Computed values

Task: estimate the HSE06 result for the vacancy-fluorine pair (V_Si–F_i) in 4H-CSi (4H polytype, charge -2, spin 1/2, on the quasi-cubic site of Si, about Cs symmetry, nucleus: C with 3 Si at 1.82 to 1.83 Å, with the most spin).
Answer: ¹³C Fermi contact term a 94.9 MHz, anisotropic ¹³C HFC A_aniso (A∥ = A_iso + 2A_aniso) 61.0 MHz, atomic spin population (Voronoi partitioning) 0.669 electrons, l = 0 projected spin population in the atom's PAW sphere 0.025 electrons and Np↑ − Np↓ in the atom's PAW sphere 0.345 electrons

Q: What does DD-PBE0 on HSE06 geometries give for a vacancy of C next to a vacancy of C in C [Fd-3m] (charge +1, spin 1/2, about Cs symmetry, nucleus: C with 3 C at 1.49 to 1.51 Å, 2.64 Å from the atom with the most spin) (remark: may be spin-contaminated)?
A: The ¹³C Fermi contact term a is -76.5 MHz, the anisotropic ¹³C HFC A_aniso (A∥ = A_iso + 2A_aniso) is -26.9 MHz and the atomic spin population (Voronoi partitioning) is -0.266 electrons.

Q: What does HSE06 give for C on O's site next to C on O's site in alpha-quartz SiO2 [P3221] (charge -1, spin 1/2, about C1 symmetry, nucleus: C with 1 C at 1.48 Å and 2 Si at 1.80 to 1.81 Å, part of the defect and with the most spin)?
A: The ¹³C Fermi contact term a is 22.8 MHz, the anisotropic ¹³C HFC A_aniso (A∥ = A_iso + 2A_aniso) is 34.1 MHz, the atomic spin population (Voronoi partitioning) is 0.380 electrons, the l = 0 projected spin population in the atom's PAW sphere is 0.009 electrons and the Np↑ − Np↓ in the atom's PAW sphere is 0.177 electrons.